Simulation summary

orthorhombic TlKSeS (Ima2, No. 46) by r2SCAN+D3(BJ) => calculated band gap 1.60 eV